First-principles data

With DFT (PBE), we obtain for Hf3Nb4 (space group Fmm2) (uniaxial strain ∥ [010]: -1.5%) a near-Fermi-level density of states (DOS, window half-width ≈ 0.2 eV) of 1.572 states/eV per atom, a strain energy per atom of 1.925 meV atom⁻¹ and a σ_uniaxial (tensile > 0) of -1.500 GPa. With DFT (PBE), we obtain for PtNiSi (space group F-43m) (+3% biaxial strain in the (110) plane, other dimensions held) a near-Fermi-level density of states (DOS, window half-width ≈ 0.2 eV) of 0.536 states/eV per atom and a mean Fermi velocity ⟨vF⟩ of 5.466 10⁵ m/s. Calculations on PdFePt3Ni3 (space group P-4m2) with DFT (PBE) yield a near-Fermi-level density of states (DOS, window half-width ≈ 0.2 eV) of 0.972 states/eV per atom, a spin polarization around the Fermi energy of -41.10 % and a maximum local spin moment of 3.040 Bohr magnetons. With DFT (PBEsol), we obtain for orthorhombic nickel germanide (space group Pnma) (shear strain of +3.38% between the [100] and [010] directions) a near-Fermi-level density of states (DOS, window half-width ≈ 0.2 eV) of 0.278 states/eV per atom, a strain energy per atom of 5.673 meV atom⁻¹ and a shear stress of 4.076 GPa. With PBEsol+SOC, we obtain for YZn5 (space group P6/mmm) a near-Fermi-level density of states (DOS, window half-width ≈ 0.2 eV) of 0.318 states/eV per atom. Calculations on NbSiC2 (space group P63mc) with DFT (PBEsol) yield a near-Fermi-level density of states (DOS, window half-width ≈ 0.2 eV) of 0.408 states/eV per atom. Calculations on ordered Hf0.5Zr0.5Si0.5Ge0.5 (space group Pm) with rVV10 yield a near-Fermi-level density of states (DOS, window half-width ≈ 0.2 eV) of 0.312 states/eV per atom. Calculations on ScV2CoH6 (space group Amm2) with DFT-LDA yield a near-Fermi-level density of states (DOS, window half-width ≈ 0.2 eV) of 0.503 states/eV per atom. Calculations on Ni3In2PBr (space group R3m) with DFT-LDA yield a near-Fermi-level density of states (DOS, window half-width ≈ 0.2 eV) of 0.447 states/eV per atom. With DFT (PBEsol), we obtain for fcc copper ((001) biaxial strain, ε = +1.6%) a near-Fermi-level density of states (DOS, window half-width ≈ 0.2 eV) of 0.296 states/eV per atom, a mean Fermi velocity ⟨vF⟩ of 10.96 10⁵ m/s, a strain energy per atom of 1.999 meV atom⁻¹ and an average in-plane stress (σxx + σyy)/2 (tensile > 0) of 1.546 GPa. Calculations on KSrNb2O6 (space group P4/mmm) with LAK yield a near-Fermi-level density of states (DOS, window half-width ≈ 0.2 eV) of 0.185 states/eV per atom. With DFT (PBEsol), we obtain for Mn2Fe2Co (space group Cm) (+3.6% biaxial strain in the (001) plane, other dimensions held) (remark: doubtful) a near-Fermi-level density of states (DOS, window half-width ≈ 0.2 eV) of 1.431 states/eV per atom, a spin polarization around the Fermi energy of -12.04 %, a maximum local spin moment of 1.677 Bohr magnetons, a strain energy per atom of 37.33 meV atom⁻¹ and an average in-plane stress (σxx + σyy)/2 (tensile > 0) of 14.76 GPa. Calculations on RuCoNiSi6 (space group I4mm) with DFT (r2SCAN) yield a near-Fermi-level density of states (DOS, window half-width ≈ 0.2 eV) of 0.350 states/eV per atom. With DFT (r2SCAN), we obtain for HfTa2C3 (space group P-3m1) ((0001) biaxial strain, ε = -1.2%) a near-Fermi-level density of states (DOS, window half-width ≈ 0.2 eV) of 0.262 states/eV per atom. With DFT-LDA, we obtain for SnGe2C (space group P3m1) a near-Fermi-level density of states (DOS, window half-width ≈ 0.2 eV) of 0.425 states/eV per atom, a mean Fermi velocity ⟨vF⟩ of 7.579 10⁵ m/s, a second-order elastic constant C11 of 189.6 GPa, a second-order elastic constant C12 of 75.96 GPa, a second-order elastic constant C13 of 17.96 GPa and a second-order elastic constant C33 of 70.59 GPa. With WC, we obtain for CuAl (space group Pm-3m) (on the lattice of CuIn) a near-Fermi-level density of states (DOS, window half-width ≈ 0.2 eV) of 0.481 states/eV per atom and a mean Fermi velocity ⟨vF⟩ of 9.602 10⁵ m/s. With vdW-DF2, we obtain for Co2NiSi6 (space group I4/mmm) a near-Fermi-level density of states (DOS, window half-width ≈ 0.2 eV) of 0.311 states/eV per atom. Calculations on GdB2C2 (space group P4/mbm) with DFT (PBE) yield a near-Fermi-level density of states (DOS, window half-width ≈ 0.2 eV) of 0.225 states/eV per atom, a spin polarization around the Fermi energy of -19.74 % and a maximum local spin moment of 6.739 Bohr magnetons. Experiment gives CrVO4 (CrVO4 type, Cmcm) an ordered moment of 2.1 μB (for Cr, neutron diffraction). With DFT (r2SCAN), we obtain for chromium vanadate (space group Cmmm) a near-Fermi-level density of states (DOS, window half-width ≈ 0.2 eV) of 0.312 states/eV per atom, a spin polarization around the Fermi energy of 100 % and a maximum local spin moment of 2.502 Bohr magnetons. With PW91, we obtain for rock-salt niobium nitride (with the lattice vectors of HfN) a near-Fermi-level density of states (DOS, window half-width ≈ 0.2 eV) of 0.540 states/eV per atom. With DFT (PBEsol), we obtain for Cs2TlNiF6 (space group Fm-3m) a near-Fermi-level density of states (DOS, window half-width ≈ 0.2 eV) of 0.305 states/eV per atom, a spin polarization around the Fermi energy of 77.07 % and a maximum local spin moment of 1.030 Bohr magnetons. With vdW-DF, we obtain for PbGe2SnTe5 (space group P3m1) a near-Fermi-level density of states (DOS, window half-width ≈ 0.2 eV) of 0.416 states/eV per atom. Calculations on a two-dimensional (2D) nanosheet of MoSeTe with DFT (PBE) (remark: doubtful) yield a near-Fermi-level density of states (DOS, window half-width ≈ 0.2 eV) of 0.197 states/eV per atom. Calculations on NbTaAl6 (space group C2/m) with SCAN yield a near-Fermi-level density of states (DOS, window half-width ≈ 0.2 eV) of 0.115 states/eV per atom. Calculations on RuNiGe2 (space group P4/mmm) with MS2 yield a near-Fermi-level density of states (DOS, window half-width ≈ 0.2 eV) of 0.502 states/eV per atom. In the lab, Fe0.5Ni0.5 (alloy, Fm-3m) shows an ordered moment of 2.54 μB (single crystal, for Fe, 300 K, disordered, neutron scattering). Calculations on tetrataenite (NiFe) with DFT (r2SCAN) yield a near-Fermi-level density of states (DOS, window half-width ≈ 0.2 eV) of 0.593 states/eV per atom, a mean Fermi velocity ⟨vF⟩ of 5.316 10⁵ m/s, a spin polarization around the Fermi energy of -56.56 % and a maximum local spin moment of 2.910 Bohr magnetons. With DFT (PBE), we obtain for TiW (space group Pm-3m) (uniaxial ε_[111] = +2.4%, ε⊥ = 0) a near-Fermi-level density of states (DOS, window half-width ≈ 0.2 eV) of 1.737 states/eV per atom, a mean Fermi velocity ⟨vF⟩ of 4.290 10⁵ m/s, a strain energy per atom of 6.969 meV atom⁻¹ and a σ_uniaxial (tensile > 0) of 6.099 GPa. With optB88-vdW, we obtain for TiAs (space group Fm-3m) (-3% biaxial strain in the (001) plane) a near-Fermi-level density of states (DOS, window half-width ≈ 0.2 eV) of 0.771 states/eV per atom, a mean Fermi velocity ⟨vF⟩ of 4.385 10⁵ m/s, a strain energy per atom of 32.37 meV atom⁻¹ and an average in-plane stress (σxx + σyy)/2 (tensile > 0) of -10.70 GPa. Calculations on WGeSi (space group I4mm) with TPSS yield a near-Fermi-level density of states (DOS, window half-width ≈ 0.2 eV) of 0.136 states/eV per atom. With DFT (PBE), we obtain for IrPtAl2 (space group P4/mmm) (+3% equibiaxial strain in (001), other strain components zero) a near-Fermi-level density of states (DOS, window half-width ≈ 0.2 eV) of 0.278 states/eV per atom, a mean Fermi velocity ⟨vF⟩ of 7.556 10⁵ m/s, a strain energy per atom of 33.73 meV atom⁻¹ and an average in-plane stress (σxx + σyy)/2 (tensile > 0) of 11.68 GPa. With DFT (PBE), we obtain for CoCuSn2 (space group P-3m1) (-1.6% biaxial strain in the (11-20) plane) a near-Fermi-level density of states (DOS, window half-width ≈ 0.2 eV) of 0.611 states/eV per atom, a mean Fermi velocity ⟨vF⟩ of 5.660 10⁵ m/s, a strain energy per atom of 4.013 meV atom⁻¹ and an average in-plane stress (σxx + σyy)/2 (tensile > 0) of -2.308 GPa. With DFT (PBEsol), we obtain for Sn2CSi (space group P21/m) a near-Fermi-level density of states (DOS, window half-width ≈ 0.2 eV) of 0.089 states/eV per atom.